Simulation summary

With r2SCAN meta-GGA, we obtain for Ba3Nb2SnO9 (P4/mmm) (at 4 GPa) a lattice parameter a of 4.074 Å, a unit-cell parameter c of 12.30 Å, a density ρ of 6.998 g/cm3, an average nearest-neighbor distance of 2.204 Å and a ⟨dNN⟩ (Nb site, 6-fold coordination) of 2.040 Å.
With DFT (PBE), we obtain for ordered Hf0.5Zr0.5O2 (P21) (remark: doubtful) a direction-averaged hole mass mh (harmonic mean) of 2.485 m_0.